{"formula": "bixbyite indium oxide", "case": "Co_i migration, q = +3", "xc": "RPA+ on HSE06's orbitals", "remark": "At the highest saddle the closed shell isn't the lowest electronic state; If the spin changes on the way, to 2 unpaired electrons, the barrier in r2SCAN in the smaller cell could be as low as 1.27 eV; If the spin changes on the way, to 4 unpaired electrons, the barrier in r2SCAN could be as low as 1.04 eV; If the spin changes on the way, to 4 unpaired electrons, the barrier in HSE06 could be as low as 0.83 eV; this method missed its lab check", "migration barrier (in all three dimensions) [eV]": 1.91}
{"formula": "monoclinic hafnium oxide", "case": "migration of the Sc_Hf–Va_Hf pair, q = -5", "xc": "RPA+ on HSE06's orbitals", "remark": "The guest and the vacancy have formal charges of one sign, so they may repel, and be kept together only by the definition; this method missed its lab check", "migration barrier (along [0 0 1]) [eV]": 2.44}
{"formula": "hexagonal boron nitride", "case": "Be_i migration, q = +2", "xc": "DFT-HSE06", "migration barrier (within the (0 0 1) plane) [eV]": 0.34}
{"formula": "orthorhombic disilicon dinitride oxide", "case": "Ti_i migration, q = +2, unpaired electrons: 2", "xc": "CCSD(T) embedded in RPA+", "remark": "this method missed its lab check", "migration barrier (along [0 0 1]) [eV]": 0.97}